Simulation summary

When La2Y2SnGeO [Cmcm] is calculated with DFT (r2SCAN), the density of states within about 0.4 eV of the Fermi level is 0.758 states/eV per atom and the energy of mixing from La2Y2Sn2O and La2Y2Ge2O in the I4/mmm structure is 12.37 meV/atom.